First-principles data

Nb6Mo4CoRu (I4/mmm) by DFT-r2SCAN -> density of states within about 0.4 eV of the Fermi energy 0.673 states/eV per atom, spin polarization around the Fermi energy 10.07 %, largest normal-mode wavenumber at the simulation cell's Brillouin-zone center 256.5 cm^-1, largest local magnetic moment (spin contribution) 1.663 Bohr magnetons, ΔE_mix vs. P4/mmm Nb3Mo2Co and P4/mmm Nb3Mo2Ru -21.88 meV atom⁻¹